We ran r2SCAN, against HSE06's band edges on interstitial H in beta-gallium(III) oxide (space group C2/m) and found that its formation energy of interstitial H⁺ at the valence-band top, from H2 gas is -2.18 eV.
When ErRh₄B₄ (erbium rhodium boride) (space group Ccce) is calculated with r²SCAN, the energy of formation is -0.65 eV per atom.